We ran HSE06 on a Tc_Ge center in rutile germanium(IV) oxide (charge +2, spin 1/2, about D2h symmetry, nucleus: O with 3 Ge at 1.89 to 1.90 Å, 3.44 Å from the atom with the most spin, mean of 4 alike) and found that its ¹⁷O HFC principal value Aii (lowest in magnitude) is -3.40 MHz, its oxygen-17 hyperfine interaction tensor eigenvalue with the middle absolute value is -3.79 MHz, its principal component of A(¹⁷O) with the largest absolute value is -8.89 MHz and its core spin-polarisation contribution to A_iso(¹⁷O) is 1.18 MHz.

We ran LAK on r²SCAN geometries on an H atom (neighbours Ga at 1.69 Å (which has 4 O), In at 2.03 Å (4 O); nearest O at 2.53 and 2.54 Å) at an O vacancy with one H 4.3 Å away (charge -1; as H on metal; the missing O was bonded to 1 In and 2 Ga; the metals nearest to the vacant site are Ga at 1.6 Å, Ga at 1.7 Å, In at 1.8 Å, Ga at 2.7 Å and Ga at 4.2 Å) in amorphous In-Ga-O with In:Ga = 1:1 (remark: such values missed their lab check, which had only other elements; a learned potential made the glass; metals trap two of the electrons, and in HSE06 such forms are almost never as stable as charge +1) and found that its electric quadrupole coupling constant C_Q of the ²H nucleus is 0.076 MHz and its electric-field-gradient (EFG) asymmetry η is 0.07.

When gaseous GaBr3 (name: gallium tribromide) is calculated with G0W0@ωB97X-D3(BJ)//ωB97X-D3(BJ), the binding energy of occupied level 1, counted from the highest, with levels of like energy grouped is 11.0 eV.

When a Co_Hf center in hafnon (hafnium(IV) silicate) (charge +1, spin 3, about C1 symmetry, nucleus: O with 1 Si at 1.62 Å, 1 Co at 2.03 Å and 1 Hf at 2.11 Å, 2.03 Å from the atom with the most spin) is calculated with HSE06 (remark: a lower, rearranged state exists; the ground state is unsure), the p-orbital spin population in the atom's PAW sphere is 0.125 electrons.

We ran HSE06+D3(BJ) on the sulfur vacancy with added NH near the interface of amorphous HfO₂ on monolayer MoS₂ (1L-MoS₂ side of interface 1, defect-interface separation 1.5 Å) (remark: one site in one model; the passivant doesn't stay bonded at the defect) and found that its total spin magnetisation in charge state +1 is 1 μ_B and its largest Hirshfeld atomic magnetic moment, on N, in charge state +1 is 0.25 μ_B.

When a nearest-neighbor Se_Si–Oᵢ pair in Si (elemental silicon) (charge +1, spin 1/2, about Cs symmetry, nucleus: Si with 4 Si at 2.35 to 2.36 Å, 3.7 Å from the atom with the most spin, mean of 2 alike) is calculated with HSE06 (remark: probably depends on the cell's size; the isotropic part lacks core polarization), the ²⁹Si Fermi contact term is -19.8 MHz and the A_dip(²⁹Si) (A∥ = A_iso + 2A_dip) is -0.94 MHz.

We ran DD-PBE0 on r²SCAN+rVV10 geometries on perovskite-type SrZrO₃ co-doped on the Zr sublattice with 1 Al and 1 Nb per 8 formula units (lowest-energy arrangement identified, zero stress, space group P1̄) (remark: not checked against measurements) and found that its calculated E_gap is 4.76 eV.

We ran PBEsol on HSE06 geometries on a Re_Si center in 4H-carborundum (4H polytype, charge 0, spin 1/2, on the hexagonal site of Si, about Cs symmetry, nucleus: Si with 4 C at 1.88 to 1.89 Å, 3.13 Å from the atom with the most spin) (remark: a mean over unlike nuclei or directions; the isotropic part lacks core polarization) and found that its ²⁹Si Fermi contact term is -54.2 MHz and its A_dip(²⁹Si) (A∥ = A_iso + 2A_dip) is -3.28 MHz.

When the 12 non-hydroxyl O atoms (those within 4 Å of the defect) at interstitial H (charge +1; as a hydroxyl; nearest metals In at 2.4 Å, Zn at 2.4 Å, In at 2.7 Å, Zn at 2.7 Å and In at 2.7 Å) in amorphous In-Zn oxide (In:Zn = 1:1) is calculated with r2SCAN (remark: not checked against measurements; a learned potential made the glass; without the cell's charged background, about 0.2 eV higher per unit of positive charge), the site-averaged initial-state O 1s CLBE shift relative to the same sites without the defect is 0.12 eV.

When an excess Co atom in non-crystalline GeS₂ (q = 0 e, averaged over the simulation cells) is calculated with r2SCAN (remark: not checked against measurements; a learned potential made the glass; charge or spin leaves the guest in some cells; an electronic state is unsure; the guest binds to a flaw of the glass in some cells), the diffusion barrier for 10 Å of travel starting at the global-minimum site is 1.77 eV.

When the formation of Ru(CO)₄* and CO* from Ru(CO)₅* on ruthenium (0001) precovered with NH at an areal density of 7.5 × 10¹⁴ cm⁻² (simulation cell of 1.59 nm² in the surface plane) is calculated with rev-vdW-DF2 (remark: this method missed its lab check on clean surfaces' barriers; the layer has a lower arrangement that the search missed; any barrier to entering the layer is left out), the energy of the activated complex relative to the reactant in the gas phase is -4.31 eV.

We ran r2SCAN on a nearest-neighbor Ti_Hf–Hᵢ pair in HfO₂ (hafnium(IV) oxide) [Pca2₁] (charge -2, C1 symmetry, atom: the defect's H, with 3 Hf and 5 O as neighbours) and found that its Einstein wavenumber ν̃_E in the stiffest direction with the remaining atoms held fixed is 1568 cm^-1, its middle principal Einstein frequency of the atom with the rest of the lattice held fixed is 1386 cm^-1 and its single-atom vibrational frequency in the softest direction with all other atoms frozen is 1068 cm^-1.

When an O atom (bonded to 1 In, 2 Ga and 1 Zn; 3.81 Å from the defect) at an O vacancy (charge 0; the missing O was bonded to 3 Ga; nearest metals Ga at 2.2 Å, Ga at 2.3 Å, Ga at 2.3 Å, Zn at 2.8 Å and Ga at 3.1 Å) in a-In–Ga–Zn–O with cation ratio In:Ga:Zn = 1:4:1 is calculated with HSE06 on r²SCAN geometries (remark: such values missed their lab check; a learned potential made the glass; includes a lasting rearrangement of the glass), the nuclear quadrupole coupling constant C_Q of ¹⁷O is -2.36 MHz.

We ran HSE06 on interstitial H near the interfaces of the Si(110)/SiO₂/HfO₂ stack (0.1 Å into the Si from interface 1, the upper (110) face of Si against SiO2, bonded to 1 O at charge +1, bonded to 1 Si at charge -1) (remark: one site in one model; its depth differs with its charge; this method missed its lab check; includes rebonding) and found that its ΔQ (+1/-1) is 5.1 amu^½ Å.

When an As dangling bond (backed by two Ga and one Al) with added NH2 near the interface of Al2O3 on As-terminated GaAs(001) (1.0 Å into GaAs from its As-terminated (001) underside, which forms interface 2 with Al₂O₃) is calculated with HSE06 (remark: one site in one model; the passivant also bonds to other atoms; this method missed its lab check), the 75As isotropic hyperfine interaction at the main spin-bearing atom, charge state +1 is 21.4 MHz.

When an O atom (neighbours Ga at 1.85 Å (which has 2 O), Ga at 1.90 Å (5 O), Ga at 1.95 Å (6 O); 2.85 Å from the defect) at an O vacancy holding one H (charge 0; as H on metal; the missing O was bonded to 3 Ga; nearest metals Ga at 1.9 Å, Ga at 2.2 Å, Ga at 2.3 Å, Ga at 3.0 Å and Ga at 3.5 Å) in non-crystalline Ga₂O₃ is calculated with HSE06 on r²SCAN geometries (remark: not checked against measurements; a learned potential made the glass; this form is never the stable one in HSE06), the isotropic component of the ¹⁷O hyperfine tensor is -92.0 MHz, the smallest-magnitude principal component of the oxygen-17 hyperfine interaction is -78.0 MHz, the oxygen-17 principal hyperfine parameter A of intermediate magnitude is -79.0 MHz and the ¹⁷O hyperfine coupling Azz (largest-magnitude principal value) is -120 MHz.